{"compound": "PdZn5", "space_group": "Amm2", "method": "DFT-PBEsol", "softest optical mode frequency at q = 0 (negative if unstable) [cm-1]": 70.84}
{"compound": "WTiO4", "space_group": "P21", "method": "MACE-MPA-0 (machine-learned potential)", "softest optical mode frequency at q = 0 (negative if unstable) [cm-1]": 88.83}
{"compound": "Sc2WBiO8", "space_group": "Cmmm", "method": "DFT-PBEsol", "softest optical mode frequency at q = 0 (negative if unstable) [cm-1]": 47.48}
{"compound": "Sc3GaO", "space_group": "Cmcm", "method": "DFT-PBEsol", "softest optical mode frequency at q = 0 (negative if unstable) [cm-1]": 110.8}
{"compound": "WRu5", "space_group": "P-62m", "method": "MACE-MPA-0 (machine-learned potential)", "softest optical mode frequency at q = 0 (negative if unstable) [cm-1]": 108.7}
{"compound": "Pb2Cd2S3Te", "space_group": "Cm", "method": "PET-MAD-S 1.6 (machine-learned potential)", "softest optical mode frequency at q = 0 (negative if unstable) [cm-1]": 32.41}
{"compound": "SrAgVTe3", "space_group": "P21/m", "method": "DFT-PBEsol", "softest optical mode frequency at q = 0 (negative if unstable) [cm-1]": 40.10}
{"compound": "La3Bi2Se", "space_group": "P-3m1", "method": "DFT-PBEsol", "softest optical mode frequency at q = 0 (negative if unstable) [cm-1]": 63.61}
{"compound": "TiIrZn2", "space_group": "F-43m", "method": "PET-MAD-S 1.6 (machine-learned potential)", "softest optical mode frequency at q = 0 (negative if unstable) [cm-1]": 119.5}
{"compound": "In4AlP2Sb3", "space_group": "Imm2", "method": "PET-OMat-S (machine-learned potential)", "softest optical mode frequency at q = 0 (negative if unstable) [cm-1]": 34.46}
{"compound": "MgCd4O5", "space_group": "I-4", "method": "DFT-PBEsol", "softest optical mode frequency at q = 0 (negative if unstable) [cm-1]": 77.87}
{"compound": "Ti3Nb2C2N3", "space_group": "I4/mmm", "method": "PET-OMAD-S (machine-learned potential)", "softest optical mode frequency at q = 0 (negative if unstable) [cm-1]": 107.8}
{"compound": "AgNbSe3", "space_group": "Cmcm", "method": "DFT-PBEsol", "softest optical mode frequency at q = 0 (negative if unstable) [cm-1]": 23.45}
{"compound": "SrCa5O6", "space_group": "C2/m", "method": "rigid-ion Morse (force field)", "softest optical mode frequency at q = 0 (negative if unstable) [cm-1]": 154.2}
{"compound": "Sc4InC2S", "space_group": "P-6m2", "method": "PET-OMat-S (machine-learned potential)", "softest optical mode frequency at q = 0 (negative if unstable) [cm-1]": 57.67}
{"compound": "MgLaCuGa2", "space_group": "I-4m2", "method": "PET-OMAD-S (machine-learned potential)", "softest optical mode frequency at q = 0 (negative if unstable) [cm-1]": 85.13}
{"compound": "Sc4Ag2CuAl", "space_group": "R-3m", "method": "PET-OMat-S (machine-learned potential)", "softest optical mode frequency at q = 0 (negative if unstable) [cm-1]": 66.52}
{"compound": "Sc4SnC2Se", "space_group": "P-6m2", "method": "DFT-PBEsol", "softest optical mode frequency at q = 0 (negative if unstable) [cm-1]": 69.39}
{"compound": "V11Pt", "space_group": "Immm", "method": "MEAM (force field)", "softest optical mode frequency at q = 0 (negative if unstable) [cm-1]": 101.5}
{"compound": "RhCoZnAl", "space_group": "F-43m", "method": "DFT-PBEsol", "softest optical mode frequency at q = 0 (negative if unstable) [cm-1]": 210.5}
{"compound": "Pd3Cu2In", "space_group": "Cmmm", "method": "SevenNet-l3i5 (machine-learned potential)", "remark": "doubtful: it relaxed to a cell whose proportions differ from the given one's by over 8%", "softest optical mode frequency at q = 0 (negative if unstable) [cm-1]": 44.09}
{"compound": "VPd3Cu2", "space_group": "P4/mmm", "method": "PET-MAD-S 1.6 (machine-learned potential)", "softest optical mode frequency at q = 0 (negative if unstable) [cm-1]": 83.96}
{"compound": "Y6AuSe5", "space_group": "C2/m", "method": "DFT-PBEsol", "softest optical mode frequency at q = 0 (negative if unstable) [cm-1]": 75.05}
{"compound": "SrIr2CuGa4", "space_group": "R-3m", "method": "PET-OMat-S (machine-learned potential)", "softest optical mode frequency at q = 0 (negative if unstable) [cm-1]": 48.41}